perovskite-phase SrHfO3 with Hf and O vacancies (1 and 2, respectively, per 8 formula units), most favorable arrangement found, cell and ions relaxed, space group P1, referred to pseudo-cubic axes a ≤ b ≤ c; LDA (remark: the same calculation in r2SCAN+rVV10 missed its lab check); frequency of the b-polarised soft phonon 54 cm⁻¹; ratio of the soft-mode dielectric strength to the ionic permittivity along a 0.09
ZrSiO4 (I41/amd), vacancy of O next to interstitial H, charge -3, C1 symmetry, local vibrational mode: the 3rd highest of 3, in a phonon gap; r²SCAN (remark: may lie within the host's longitudinal optical band); mode kinetic energy fraction on the defect H 0.55; normalised kinetic energy distribution (KED) weight of the O atom contributing more to the mode out of 2 nearby 0.14; fractional contribution of a nearby oxygen atom to the kinetic energy of the mode (lesser of 2 such contributions) 0.12; normalized kinetic energy distribution (KED) weight in the mode for a neighboring O atom 2.16 Å away from the defect's H 0.05; angle between the c axis and the displacement of the defect H atom 25 degrees
amorphous In-Ga-O with In:Ga = 1:2, In atom (bonded to 5 O; 3.82 Å from the defect) at an O vacancy holding one H (charge +1; as H on metal; the missing O was bonded to 2 In and 1 Ga; nearest metals Ga at 1.7 Å, In at 2.1 Å, In at 2.3 Å, Ga at 3.4 Å and Ga at 3.5 Å); r²SCAN (remark: such values missed their lab check, which had only other elements; a learned potential made the glass); C_Q (e²qQ/h) of ¹¹⁵In 150 MHz; η_Q 0.86
4H-SiC (P63mc), Zn in an interstitial position, neutral defect in the 4H polytype; r²SCAN; on-site force constant of Zn along the softest direction 4.9 eV/Å²; Zn self-force constant in the principal direction of intermediate stiffness 15.2 eV/Å²; on-site IFC of Zn (stiffest axis) 36.0 eV/Å²